First-principles data

rhombohedral ordered Cd0.25Zn0.75S0.75Se0.25 in R3m, no. 160 (at the lattice parameters of MgZn3S3Se) was studied in RS-DDH, where its calculated smallest direct gap equals 2.646 eV.
Within r2SCAN+D4, orthorhombic ordered Al0.25In0.75OCl in Fmm2, no. 42 (remark: doubtful: it includes the strain energy of another functional's geometry) is found to have a formation energy from the elements of -1.93 eV/atom.
Within PBEsol, monoclinic LiGaSTe in Cc, no. 9 is found to have a calculated smallest direct gap of 2.091 eV.
Within PBEsol, trigonal BaMn2P2 in P-3m1, no. 164 is found to have a lowest optical phonon frequency at Γ (imaginary shown as negative) of 109.3 cm^-1.
Within PBEsol, rhombohedral Hf5Si in R32, no. 155 (at the lattice parameters of Ti5Si) (remark: without LO-TO splitting) is found to have a maximum zone-center phonon frequency (no LO-TO splitting) of 436 cm^-1.
Within HISS, orthorhombic CdVAlO4 in Imma, no. 74 is found to have a magnetic moment of 0.29 μ_B/atom.
Within BEEF-vdW, 1:2 ordered perovskite barium calcium tantalate (applied [1-100]–[11-20] shear of +3%) is found to have a calculated band-gap energy of 3.36 eV.
Within PET-OMAD-S+D3(BJ) (machine-learned potential), tetragonal ordered CaSe0.8Te0.2 in I4/m, no. 87 (-2% equibiaxial strain in (001)) is found to have a strain energy Es of 9.532 meV atom⁻¹ and an average in-plane normal stress (+ tensile, − compressive) of -3.203 GPa.
tetragonal Ta4N3 in I4/mmm, no. 139 (+2.4% uniaxial strain parallel to [001]) was studied in r²SCAN, where its mean lateral strain ε_lat equals -0.481 %.
Within r²SCAN, Ca4Pt2FeNiN2 in I4/mmm (+0.8% biaxial strain in the (001) plane) (remark: without LO-TO splitting) is found to have a maximum zone-center phonon frequency (no LO-TO splitting) of 840 cm^-1.
tetragonal ordered HgS0.8Te0.2 in I-4m2, no. 119 was studied in PBEsol, where its formation energy from the elements equals -0.17 eV/atom.
Within r²SCAN, monoclinic RhCuTe4 in P2/m, no. 10 (+1.6% [100] uniaxial strain, lateral dimensions fixed) is found to have a density of states within about 0.2 eV of the Fermi energy of 0.290 states/eV per atom, a strain energy Es of 1.091 meV atom⁻¹ and a uniaxial stress (+ tensile, − compressive) of 0.888 GPa.